We ran DFT-r2SCAN on an In atom (bonded to 5 O; 2.52 Å from the defect) at interstitial H (charge -1; as a hydroxyl; nearest metals In at 2.5 Å, In at 2.7 Å, Ga at 2.9 Å, In at 3.0 Å and Ga at 3.0 Å) in low-density non-crystalline InGaZnO<sub>4</sub> (mass density 5.53 g/cm³) (remark: not checked against measurements; a learned potential made the glass; it may ionize in a larger cell; metals trap two of the electrons, and in HSE06 such forms are almost never as stable as charge +1; without the cell's charged background, about 0.2 eV higher per unit of positive charge; with the core hole its sign may differ) and found that its initial-state ΔBE(In 1s) vs. the In mean in the defect-free film is -0.07 eV and its defect-induced initial-state shift in the In 1s binding energy of the same atom is 0.20 eV.